DFT results

Within BEEF-vdW, a neutral vacancy on the titanium sublattice (next to 4 Cu and 8 Ti) in Ti3Cu (P4/mmm) (32-atom cell, Cu-rich growth conditions) (remark: doubtful: it includes the strain energy of another functional's geometry) is found to have an energy of formation of 2.11 eV. Within DFT-r2SCAN, a neutral vacancy on the tantalum sublattice in Ta2Ru3 (I4/mmm) (supercell size: 25 atoms) (remark: doubtful: the average over energy may be far from the value at the Fermi level itself, and can even change the other way) is found to have a density of states within about 0.4 eV of the Fermi energy of 0.613 states/eV per atom. Cu4SiGe (Imma) was studied in DFT-HSE06 (remark: doubtful: it includes the strain energy of another functional's geometry), where its ΔE_mix vs. P4/nmm Cu2Ge and P4/nmm Cu2Si equals 4.819 meV per atom. A neutral vacancy on the arsenic sublattice in a sheet of SrGe2As2 (vs. pure elements, 35 atoms/cell) was studied in MACE-MPA-0 (machine-learned potential), where its energy of formation equals 1.66 eV. Neutral antisite sulfur on the palladium sublattice in U2PdS4 (Fdd2) (vs. pure elements, 28 atoms/cell) was studied in PET-OMat-S+D3(BJ) (machine-learned potential), where its energy of formation equals 0.16 eV. Sr6ZrO8 (Fm-3m) was studied in DFT-PBEsol, where its G_VRH equals 58.52 GPa, its VRH Young's modulus equals 145.1 GPa, its C11 equals 176.7 GPa and its C12 equals 51.11 GPa. the SrHfPd2(110) surface (P4/mmm) (9.6 Å slab) was studied in DFT-r2SCAN, where its density of states within about 0.2 eV of the Fermi energy equals 0.681 states/eV per atom. The (10-11) surface of Al4HfZr2C6 (R-3m) (8.6 Å film) was studied in r2SCAN+SOC, where its density of states within about 0.2 eV of the Fermi energy equals 0.274 states/eV per atom. Al8AsP3Sb4 (R-3m) was studied in DFT-HSE06, where its density of states within about 0.4 eV of the Fermi energy equals 0.300 states/eV per atom. Within DFT-HSE06, a neutral vacancy on the aluminum sublattice (next to 6 Ni) in Hf2Ni3CuAl2 (P3m1) (vs. pure elements, 32 atoms/cell) (remark: doubtful: it includes the strain energy of another functional's geometry) is found to have an energy of formation of 3.60 eV. Within DFT-r2SCAN, MgS (Pmmn) is found to have a unit-cell parameter a of 4.043 angstrom, a length of lattice vector b of 12.43 angstrom and a cell length c of 5.824 angstrom. BaIrPtO6 (P312) was studied in DFT (LDA), where its density of states within about 0.4 eV of the Fermi energy equals 0.590 states/eV per atom, its spin polarization around the Fermi energy equals -3.59 % and its largest single-site spin moment (m_max) equals 0.970 Bohr magnetons. Within DFT-r2SCAN, calcium replacing cadmium in rock-salt CdS (1-in-16 replacement) is found to have an energy of substitution of -3.39 eV. Copper replacing cadmium (site 4 of 4) in Cd6SeTe5 (R3) (1-in-12 replacement) was studied in DFT-HSE06 (remark: doubtful: a missing or small moment may come from starting with too little spin, or none), where its calculated largest gap near EF equals 1.284 eV, its total magnetic moment per cell equals 0.000 Bohr magnetons and its largest single-site spin moment (m_max) equals 0.000 Bohr magnetons. Within r2SCAN+D3(BJ), Cu2ZrSe3 (P21/m) is found to have a calculated Eg of 0.48 eV. Within DFT-HSE06, the Zr2O(001) surface (Pnnm) (9.6 Å slab) (remark: doubtful: it includes the strain energy of another functional's geometry) is found to have a surface energy σ of 1.87 J m⁻².